DFT results

TaO₂ (tantalum(IV) oxide) (space group Fm3̄m, No. 225) was studied in WC (remark: doubtful: it includes the strain energy of another functional's geometry), where its energy relative to the rutile phase equals 244.1 meV/atom.